## SnGeS2 (space group R3m), temperature: 900, bands: hse06, carriers: holes, doping: 19
AMSET without the carriers' screening of phonons (r²SCAN's bands fitted to HSE06's, with spin-orbit coupling) results
ratio of POP to total scattering rate for holes in the pristine crystal at T = 900 K: 46 %
inverse hole lifetime due to polar phonons in the impurity-free crystal at 900 K: 283.9 per ps
electrical conductivity σ computed with AMSET for 10¹⁹ cm⁻³ hole doping at 900 K: 6 S/cm
Seebeck coefficient calculated with AMSET at 900 K and a hole concentration of 10¹⁹ cm⁻³: 486 μV/K

## NbP2S8 (space group P-4n2)
AMSET without the carriers' screening of phonons (r²SCAN's bands fitted to HSE06's, with spin-orbit coupling) results
ratio of POP to total scattering rate for holes in the pristine crystal at T = 900 K: 92 %
ratio of the maximum p-type power factor along the best axis to the worst-axis power factor at the same carrier concentration (AMSET, 900 K): 7.3
doping-optimised p-type AMSET power factor along the most favourable axis at 900 K: 0.9 μW/(cm K²)
electrical conductivity σ computed with AMSET for 10¹⁹ cm⁻³ hole doping at 900 K: 0.00 S/cm
μ_h (p = 10¹⁹ cm⁻³, 900 K, AMSET): 0.0 cm² V⁻¹ s⁻¹